First-principles data

| compound | symmetry | functional | calculated bandgap energy [eV] |
|---|---|---|---|
| MnPt2Se6 | C2/m | DFT-r2SCAN | 0.00 |